At the HSE06 level, Zn$_{2}$AgLi [Fm$\bar{3}$m] shows a calculated band-gap energy of 0.0 eV.
At the HSE06 level, CuAg$_{2}$Mo$_{2}$ [I4mm] (under 12 GPa pressure) shows a calculated band-gap energy of 0.0 eV.
According to r2SCANh, In5N2P2As [Imm2] has a calculated band-gap energy of 0.4 eV.
At the LDA level, Cd2MgSeTe2 [P3m1] shows a calculated band-gap energy of 0.3 eV.
At the SCAN+rVV10 level, K$_{2}$GeAs$_{2}$ [Ibam] shows a calculated band-gap energy of 1.1 eV.
At the HSE06+D3(BJ) level, Sb2Se2Te [R3m] (-1% uniaxial strain along [0001]) shows a calculated band-gap energy of 0.4 eV.
At the HISS+SOC level, CaRh2GaSi [I4mm] shows a calculated band-gap energy of 0.0 eV.
According to HSE06, Au$_{2}$B$_{2}$STe$_{2}$Se [C2] has a calculated band-gap energy of 1.3 eV.
At the HSE06 level, YLi$_{2}$SbTe$_{3}$Se [Pm] shows a calculated band-gap energy of 1.3 eV.
At the HSE06 level, IrNaF$_{6}$ [R$\bar{3}$] (under uniaxial strain of -1.5% in the [1$\bar{1}$00] direction) shows a calculated band-gap energy of 1.8 eV.
At the HSE06 level, wurtzite CdSe [P63mc] shows a calculated band-gap energy of 1.6 eV. Experimentally, CdSe (P63mc) has a band gap of 1.73 eV (wurtzite, at Γ).
At the revPBE0 level, HfSe$_{2}$ [R$\bar{3}$m] shows a calculated band-gap energy of 1.8 eV. In experiments on HfSe2 (1T), the band gap is 1.1 eV (indirect).
According to PBEsol+D3(BJ), PbCsCl$_{3}$ [R$\bar{3}$c] (at the lattice parameters of CsPbBr$_{3}$) has a calculated band-gap energy of 2.2 eV.
According to rSCAN, AlHg$_{2}$LiSe$_{4}$ [I$\bar{4}$] ((110) biaxial strain, ε = +1%) has a calculated band-gap energy of 1.3 eV.
According to HSE06, Ca4Zn3HgAs4 [P1] has a calculated band-gap energy of 0.9 eV.
According to HSE06, Cs$_{2}$SeCl$_{4}$Br$_{2}$ [I4/mmm] has a calculated band-gap energy of 2.9 eV.